compound & case & theory & remark & ¹⁷O C_Q [MHz] \\
\hline
amorphous In-Ga-Zn oxide (In:Ga:Zn = 3:2:1) & O atom (bonded to 2 In, 1 Ga and 1 Zn at 1.90 to 2.21 Å), defect-free, quenched sample 3 & r²SCAN with semicore states & such values missed their lab check; a learned potential made the glass & 2.67 \\